Q: What does DFT-r2SCAN give for cubic Nb3Al2C in P4132, no. 213?
A: The formation enthalpy is -0.56 eV/atom.

Task: estimate the DFT-r2SCAN result for tetragonal gallium phosphate in I-4, no. 82.
Answer: mass per unit volume 3.07 g/cm3, E_hull (compound itself excluded from the hull) 7 meV/atom and cohesive energy 5.21 eV/atom
Experiment gives GaPO4 (α-quartz homeotype, P3121) a density of 3.57 g/cm³ (single crystal, 298 K).